Computed values

V_O + H near the interface of a-Al2O3 on a-InGaZnO4, depth in a-InGaZnO4 = 2.5 Å, relative to interface 2 | HSE06 hybrid DFT (remark: one site in one model; a nearby site is lower; a lower state of another sort isn't counted; a lower structure may be missing; the passivant doesn't stay bonded at the defect; includes a wider rearrangement of the stack; its depth differs with its charge; not checked against measurements) | H dissociation energy to interstitial H 4.7 Å into a-InGaZnO4, EF at the VBM of a-InGaZnO4 0.56 eV